[r2SCAN+U] orthorhombic GdNi(SO₄)(OH)₃ (Pnma, no. 62): modulus of rigidity (G) = 43 GPa, E = 109 GPa